Within GGA-PBEsol, ordered CdSiP0.5As1.5 (Cm) (P1-type order, 50% pairs of dissimilar atoms) is found to have an electronic density of states near the Fermi level (within about 0.4 eV) of 0.125 states/eV per atom and a total energy with respect to the C2-ordered phase of 85.64 meV/atom. W2Ru4IrPt (P1) was studied in r²SCAN, where its electronic density of states near the Fermi level (within about 0.4 eV) equals 0.505 states/eV per atom and its total energy with respect to the Amm2-ordered phase equals -2.582 meV/atom. Hf4NbMoN6 (Amm2) was studied in r²SCAN, where its electronic density of states near the Fermi level (within about 0.4 eV) equals 0.302 states/eV per atom, its polycrystalline shear modulus in the Voigt-Reuss-Hill approximation equals 167.6 GPa, its Hill-averaged Young's modulus equals 421.1 GPa, its Poisson's ratio νH in the Hill approximation equals 0.256, its longitudinal wave velocity of the polycrystalline aggregate equals 6.473 km s⁻¹ and its shear sound speed (polycrystalline) equals 3.705 km s⁻¹. Within r²SCAN, Pt3O8 (R-3) is found to have an electronic density of states near the Fermi level (within about 0.4 eV) of 0.604 states/eV per atom. VAu2 (Cmcm) ((010) in-plane biaxial strain of +1.2%) was studied in HSE, where its electronic density of states near the Fermi level (within about 0.4 eV) equals 0.333 states/eV per atom. V6ON5 (I4/mmm) was studied in optB86b-vdW, where its electronic density of states near the Fermi level (within about 0.4 eV) equals 0.755 states/eV per atom. Ba2YAuO6 (P4/mmm) (P4/mmm-type order, 67% pairs of dissimilar atoms) was studied in LDA (remark: doubtful), where its electronic density of states near the Fermi level (within about 0.4 eV) equals 0.809 states/eV per atom. FeNi9Cu2 (P4/mmm) was studied in BLYP, where its electronic density of states near the Fermi level (within about 0.4 eV) equals 1.134 states/eV per atom, its spin polarisation of the electronic states near the Fermi level equals -54.77 % and its largest local spin magnetic moment μ_spin equals 2.779 μB. ordered Zr2Al0.5In0.5 (Cm) was studied in HSE12s, where its electronic density of states near the Fermi level (within about 0.4 eV) equals 0.776 states/eV per atom. IrSn (P2_1/c) was studied in HSE (remark: doubtful: the average over energy may be far from the value at the Fermi level itself, and can even change the other way), where its electronic density of states near the Fermi level (within about 0.4 eV) equals 0.140 states/eV per atom. ordered Hf0.75Ti0.25Se1.75Te0.25 (P3m1) was studied in r²SCAN, where its electronic density of states near the Fermi level (within about 0.4 eV) equals 0.200 states/eV per atom. Y2FeCoGe4 (C2) (Amm2 order) was studied in r²SCAN+rVV10, where its electronic density of states near the Fermi level (within about 0.4 eV) equals 0.693 states/eV per atom.